{"compound": "WO3", "space_group": "Pm-3m", "observed": "WO3 (P21/c): band gap = 2.8 eV (approximate)", "method": "r2SCAN", "calculated energy gap [eV]": 0.92}
{"compound": "Hf-Nb compound Hf5Nb3", "space_group": "Pm", "system": "at a pressure of 20 GPa", "method": "r2SCAN", "calculated energy gap [eV]": 0.00}
{"compound": "Pb2TiSnO6", "space_group": "Pmm2", "system": "-1.5% biaxial strain in the (001) plane", "method": "PBE", "calculated energy gap [eV]": 2.17}
{"compound": "SnSi2O6", "space_group": "C2", "method": "PBE", "calculated energy gap [eV]": 3.24}
{"compound": "strontium scandium tantalum oxide Sr2ScTaO6", "space_group": "P4/mmm", "method": "WC", "calculated energy gap [eV]": 1.29}
{"compound": "WMoO6", "space_group": "P21/m", "method": "PBE0@PBE", "calculated energy gap [eV]": 3.28}
{"compound": "cesium sodium yttrium chloride", "space_group": "I4/mmm", "method": "r2SCAN", "calculated energy gap [eV]": 5.65}
{"compound": "ordered In0.4Al0.6Bi", "space_group": "R3m", "method": "PBE", "calculated energy gap [eV]": 0.00}